crystal & case & method & remark & result \\
\hline
gaseous W(PH3) & name: (phosphine)tungsten & ωB97M-V//ωB97X-D3(BJ) & - & W 5d character of the added electron's orbital after structural rearrangement of the anion 46 %; W 6s character of the added electron's orbital after structural rearrangement of the anion 42 %; excess-electron MO character beyond the occupied free-atom AO shells in the rearranged anion 7 %; r.m.s. radius of the captured electron's orbital in the anion after structural rearrangement 2.0 Å \\
otherwise hydrogen-terminated Ge(001) 2x1 surface & reaction SiH4(g) → SiH3* + H* (dissociative adsorption; SiH3 goes to the Ge atom and H to the Sn atom) at the two atoms of one dimer (bare Ge and bare Sn), 2.56 nm² cell & transition-state theory on HSE06-D3(BJ)//r2SCAN+rVV10 & r2SCAN+rVV10 missed its lab check on barriers & log10(rate/s⁻¹) per free site from the gas at 1 Torr, 300 °C -6.7; log10(rate/s⁻¹) per free site from the gas at 1 Torr, 400 °C -5.2; log10(rate/s⁻¹) per free site from the gas at 1 Torr, 500 °C -4.1; log10(k/s⁻¹) from the adsorbed state at 300 °C -0.7; log10(k/s⁻¹) from the adsorbed state at 400 °C 1.1; log10(k/s⁻¹) from the adsorbed state at 500 °C 2.5 \\
bare W(110) & reaction Ru(tmm)(CO)3 → C7H5O3Ru* + H* (by C-H scission; Ru(tmm)(CO)3 = tricarbonyl(trimethylenemethane)ruthenium) at a full inhibitor layer of acetylacetone (enol) (bound by Hacac → C5H7O2* + ½ H2; 2.7 per nm²), less one molecule per cell,, 1.48 nm² cell, gas at 10 Pa & transition-state theory on optB88-vdW//r2SCAN+rVV10 & not checked against measurements; assumes that the H is carried off; with estimated vibrations & log10 of the net rate per site in s⁻¹ at 150 °C, ignoring competing reactions 4.2; log10 of the net rate per site in s⁻¹ at 250 °C, ignoring competing reactions 4.2; log10 of the net rate per site in s⁻¹ at 350 °C, ignoring competing reactions 4.1 \\
aqueous cleavage of the B-O bond of B(OH)2-OPO(OH)2 (a cluster model of borophosphosilicate glass) by OH⁻ & 3 further explicit waters, etchant at 1 mol/L, associative path & DLPNO-CCSD(T)/CBS//B3LYP-D4 plus ωB97M-V/SMD solvation & this method missed its lab check & effective activation Gibbs energy at 25 °C (maximum rise above the lowest preceding minimum, reactants included) 26.6 kJ/mol; log10(k_Eyring/s⁻¹) per bond at 25 °C with 1 mol/L etchant 8.1 \\
R-stacked bilayer of trigonal prismatic MoS2 with the top-layer anions directly above the bottom-layer metal atoms & under a vertical pressure of 2 GPa, sites lettered from the bottom, anions in capitals & r2SCAN+rVV10 & not checked against measurements & vertical separation between the closest atomic planes of neighboring layers 2.903 Å; electrostatic potential jump from the vacuum below to the vacuum above -82.6 mV; wavenumber of the rigid-layer shear mode 27.8 1/cm; LB mode frequency (rigid-layer approximation) 48.6 1/cm; VB splitting at K (top two bands) 90 meV; change in average atomic-site electrostatic potential from the bottom layer to the top layer -80.2 mV \\
Si–N bond cleavage by HF together with H3O⁺ in the silicon nitride cluster model Si(NHSiH3)2(NH2)-NHSiH3 in aqueous solution & 3 further explicit waters, etchant at 1 mol/L, its parts already together, associative path & ωB97M-V/SMD//B3LYP-D4 & this method missed its lab check & product complex (PC) electronic energy relative to infinitely separated reactants -199.4 kJ/mol \\
pre-reaction adduct of HfCl4 with the OSiH2OSiH2 ring en route to Hf(OSiH2OSiH2Cl)Cl3 in the gas phase & singlet; second reactant: a molecular model of a siloxane ring of two Si; surface modeled: silica & ωB97X-D3(BJ) & - & Hf–Cl distance (bond broken in the reaction) 2.39 Å; hafnium-chlorine bond order from Mayer analysis for the bond that the reaction breaks 0.96; Si–O distance (bond broken in the reaction) 1.72 Å; silicon-oxygen bond order from Mayer analysis for the bond that the reaction breaks 0.82; d(Hf–O) for the bond formed by the reaction 2.19 Å; MBO(Hf–O) for the bond formed during the reaction 0.41 \\
α-cristobalite SiO2(101) surface with 4.9 single silanol groups per nm² & N atom (in C6H19HfN4; bonded to H, N and Hf; accepting an H bond from O) of the adsorbed product of the step O-Hf(NEtMe)3* + N2H4 → O-Hf(NEtMe)2(NHNH2)* + HNEtMe (earlier: Hf(NEtMe)4 binds at O-H and loses NEtMe as HNEtMe), coverage 0.61 per nm² & r2SCAN ΔSCF on r2SCAN+rVV10 geometries & its lab check passed, but had no case like this; the product may have lower forms & N 1s BE (vs. E_vac of the adsorbate-free surface, one-point calibration to experiment) 404.52 eV \\
reaction between adsorbed cyclo[C(CH(CH3)2)CHCC(CH3)(O)CHCH] and adsorbed O that yields adsorbed cyclo[C(CH(CH2)(CH3))CHCC(CH3)(O)CHCH] and OH on Ru(10-15) & - & r2SCAN+rVV10//rev-vdW-DF2 & not checked against measurements & reaction energy E_rxn, non-interacting separate adsorbates 0.01 eV \\
one added water molecule (whole or as two hydroxyls) in amorphous In-Zn oxide (In:Zn = 1:1) & Fermi level at the conduction band minimum, against water vapour & DD-PBE0 & a learned potential made the glass; not checked against measurements, and a related check on crystals missed; without dispersion & standard deviation over sites beside voids of the formation energy (charge 0, as two hydroxyls) 0.33 eV; standard deviation over sites beside voids of the formation energy (charge 0, as a whole molecule) 0.32 eV \\
non-crystalline Ga-Zn oxide of metal composition Ga:Zn = 1:2 & O atom (bonded to 4 Zn; 3.14 Å from the defect) at interstitial H (charge +1; as a hydroxyl; nearest metals Ga at 2.4 Å, Zn at 2.5 Å, Zn at 2.5 Å, Zn at 2.6 Å and Zn at 2.8 Å) & r²SCAN & not checked against measurements; a learned potential made the glass; includes a lasting rearrangement of the glass; without the cell's charged background, about 0.2 eV higher per unit of positive charge; with the core hole its sign may differ & initial-state O 1s core-level shift (CLS) from the mean O binding energy in the defect-free film -0.40 eV; initial-state oxygen 1s core-electron binding energy minus that of the same atom without the defect 0.08 eV \\
a single Ag adatom at a close-packed step of Cu(100) & - & r2SCAN+rVV10 & this method missed its lab check on metal adatoms & step-foot adsorption energy, E_ads = E(slab+atom) − E(slab) − E(atom) -3.237 eV \\
Mg-doped polar orthorhombic ZrO2 (Pca2₁) with Mg on 3.12% of cation sites and charge-compensating vacancies on 1.56% of O sites & (001) film at +3% biaxial strain, one quasi-random Zr31MgO63 cell, single domain, axis 1 the long one and 3 along the polarization as counted from fluorite & GGA-PBEsol & not checked against measurements & C44 67 GPa; C55 40 GPa; C66 74 GPa \\
*Hf(NH)Cl3 → *HfNCl3 + *H on the Hf/N-terminated HfN(100) facet & - & harmonic transition-state theory on rev-vdW-DF2 & this method missed its lab check on barriers; the program warned about an electronic state & log10 of the forward rate constant in s⁻¹ at 200 °C -5.2; log10 of the forward rate constant in s⁻¹ at 300 °C -2.1; log10 of the forward rate constant in s⁻¹ at 400 °C 0.2; 300 °C reverse rate constant per site at unit coverages, log10(k/s⁻¹) 0.6 \\
polar dissociation of an isolated Fe(CO)3 molecule to Fe(CO)2⁻ and CO⁺ by electron impact & - & B2GP-PLYP-D3(BJ)//ωB97X-D3(BJ) & not checked against measurements; spin-contaminated; a ground state's spin is unsure & 0 K thermochemical limit for the reaction 15.22 eV \\
clean TiN(100) surface & tetrakis(dimethylamido)hafnium adsorbed on a full inhibitor layer of pyridine (bound by pyridine → C5H4N* + ½ H2; 4.5 per nm²), 1.78 nm² cell, gas at 10 Pa & transition-state theory on r2SCAN+rVV10 & not checked against measurements; with estimated vibrations & lg θeq for molecular adsorption at 250 °C, with no reactions considered -9.6 \\